{"formula": "HfN", "sg": "Fm-3m", "case": "Br trapped at a vacancy of Hf, Br next to 6 N and 4 Hf", "xc": "r²SCAN", "remark": "not checked against measurements; the small cell strains the interstitial, raising its energy", "interstitial Br–vacancy binding energy without zero-point correction (positive = attractive) [eV]": 5.04, "E_bind(Br_i–vacancy) incl. ZPE (attraction positive) [eV]": 5.05}
{"formula": "tantalum", "sg": "Im-3m", "case": "Br–vacancy complex, Br in 11-fold Ta coordination", "xc": "PBEsol on rescaled r2SCAN geometries", "remark": "not checked against measurements", "interstitial Br–vacancy binding energy without zero-point correction (positive = attractive) [eV]": 5.18, "zero-point-corrected vacancy binding energy E_bind of interstitial Br (ZPE from r2SCAN, positive when binding is favorable) [eV]": 5.21}
{"formula": "trinickel silicide", "sg": "Pm-3m", "case": "bromine trapped by the nickel vacancy, Br with 11 Ni and 1 Si neighbors, one Si leaving its site to form the antisite Si_Ni", "xc": "r²SCAN", "remark": "not checked against measurements; the small cell strains the interstitial, raising its energy", "interstitial Br–vacancy binding energy without zero-point correction (positive = attractive) [eV]": 4.55, "E_bind(Br_i–vacancy) incl. ZPE (attraction positive) [eV]": 4.55}